Within ωB97M-V/SMD//B3LYP-D4, the attack of NH3(aq) that breaks the Si–N bond of Si(NHSiH3)3-NH2 (a cluster representing silicon nitride) (3 additional explicit H₂O, etchant at 1 mol L⁻¹, associative reaction path) (remark: this method missed its lab check) is found to have an electronic energy of the third intermediate relative to the separated reactants (adduct) of -26.9 kJ/mol, an electronic energy of the fourth transition state relative to the separated reactants (Si-N breaks) of -10.7 kJ/mol and an electronic energy of the product complex relative to the separated reactants of -70.0 kJ/mol. Within ωB97M-V/SMD//B3LYP-D4, the aqueous cleavage of the Si-Si bond of SiH(NH2)2-SiH3 (a cluster model of silicon-rich nitride) by HF (3 further explicit waters, etchant at 1 mol/L, associative path) (remark: this method missed its lab check) is found to have an electronic energy of the third intermediate relative to the separated reactants (adduct) of -140.2 kJ/mol, an electronic energy of the fourth transition state relative to the separated reactants (Si-Si breaks) of -88.5 kJ/mol, an electronic energy of the fourth intermediate relative to the separated reactants (with the bond broken and a new group on the center) of -116.3 kJ/mol, an electronic energy of the fifth transition state relative to the separated reactants (H transfer) of -98.9 kJ/mol and an electronic energy of the product complex relative to the separated reactants of -246.0 kJ/mol. the aqueous cleavage of the Si-Si bond of SiF2-Si on an edge of a ten-atom cage cut from silicon and capped with H, as on a (100) face (a cluster model of silicon) by water (helped by NH3) (3 further explicit waters, etchant at 1 mol/L, associative path) was studied in ωB97M-V/SMD//B3LYP-D4 (remark: this method missed its lab check), where its electronic energy of the third intermediate relative to the separated reactants (with the bond broken and a new group on the center) equals -67.4 kJ/mol, its electronic energy of the fourth transition state relative to the separated reactants (H transfer) equals -55.4 kJ/mol and its electronic energy of the product complex relative to the separated reactants equals -154.9 kJ/mol.